When Ag2RhMg3 (P4/mmm) is calculated with PBEsol (remark: without LO-TO splitting), the highest-frequency Γ mode without LO–TO splitting is 310 cm^-1.
We ran PBEsol on AgAu5 (P4/mmm) (at the lattice parameters of Au5Cu) (remark: without LO-TO splitting) and found that its highest-frequency Γ mode without LO–TO splitting is 189 cm^-1.